L11 PtCu in R-3m, +3% biaxial strain in the (11-20) plane by PET-OMAD-S (machine-learned potential) (remark: without LO-TO splitting) => highest Γ-point phonon frequency 207 cm^-1
Cu2MnSnOSe3 in #8 by GGA-PBEsol (remark: without LO-TO splitting) => highest Γ-point phonon frequency 438 cm^-1
KNaAg2C4N4 in #10 by HSE (remark: without LO-TO splitting) => highest Γ-point phonon frequency 2261 cm^-1
CrB-type ZrSi by GGA-PBEsol (remark: without LO-TO splitting) => highest Γ-point phonon frequency 406 cm^-1
Ga5AlAs2Sb4 in P3m1 by r²SCAN (remark: without LO-TO splitting) => highest Γ-point phonon frequency 330 cm^-1
Hf4ZrS9Te in #156, -1.5% uniaxial strain along [11-20] by rVV10 (remark: without LO-TO splitting) => highest Γ-point phonon frequency 334 cm^-1
CdZn4S5 in #160 by GGA-PBEsol (remark: without LO-TO splitting) => highest Γ-point phonon frequency 343 cm^-1
SnPtS4 in #74 by PET-MAD-S 1.6 (machine-learned potential) (remark: without LO-TO splitting) => highest Γ-point phonon frequency 333 cm^-1
TiRuIrAl in #216 by HSE (remark: without LO-TO splitting) => highest Γ-point phonon frequency 335 cm^-1
Ta3W4Nb in #25 by GGA-PBEsol (remark: without LO-TO splitting) => highest Γ-point phonon frequency 262 cm^-1
Sn3GeSe4 in Pm, -1.5% uniaxial strain along [010] by r2SCAN+rVV10 (remark: without LO-TO splitting) => highest Γ-point phonon frequency 212 cm^-1
Ca2Fe2OS2F2 in #139 by PET-OMat-S (machine-learned potential) (remark: without LO-TO splitting) => highest Γ-point phonon frequency 576 cm^-1
Cs2Sb2STe2Se in P1, on the lattice of Rb2Sb2STe2Se by r²SCAN (remark: without LO-TO splitting) => highest Γ-point phonon frequency 338 cm^-1
Ba3SrNb2O9 in #164, -2.4% biaxial strain in the (0001) plane by r²SCAN (remark: without LO-TO splitting) => highest Γ-point phonon frequency 842 cm^-1
SrCa2O3 in #164 by GGA-PBEsol (remark: without LO-TO splitting) => highest Γ-point phonon frequency 492 cm^-1
Pb4SSe2Te in #10, +1.6% biaxial strain in the (001) plane, other dimensions held by GGA-PBEsol (remark: without LO-TO splitting) => highest Γ-point phonon frequency 156 cm^-1
Hf2TiC2 in #166 by GGA-PBEsol (remark: without LO-TO splitting) => highest Γ-point phonon frequency 620 cm^-1
SnGeSi6 in #25, +4.5% shear strain between [010] and [001] by SevenNet-0 (machine-learned potential) (remark: without LO-TO splitting) => highest Γ-point phonon frequency 423 cm^-1
Zr2NbAu in #123 by PET-MAD-S 1.6 (machine-learned potential) (remark: without LO-TO splitting) => highest Γ-point phonon frequency 203 cm^-1
RbKAlF5 in #47 by r²SCAN (remark: without LO-TO splitting) => highest Γ-point phonon frequency 636 cm^-1
IrSbP in #14, +1.5% biaxial strain in the (001) plane by GGA-PBEsol (remark: without LO-TO splitting) => highest Γ-point phonon frequency 451 cm^-1
CsK4CuO2Se in #123, -0.75% uniaxial strain along [001] by r2SCAN+D3(BJ)-ATM (remark: without LO-TO splitting) => highest Γ-point phonon frequency 650 cm^-1
InGaS3 in #36, +0.75% biaxial strain in the (010) plane by rVV10 (remark: without LO-TO splitting) => highest Γ-point phonon frequency 355 cm^-1
KCaAs in #129 by r²SCAN (remark: without LO-TO splitting) => highest Γ-point phonon frequency 230 cm^-1